titanium orthosilicate (TiSiO$_4$) in P2
functional: PBE
remark: doubtful
CBM effective mass: 1.84 m_e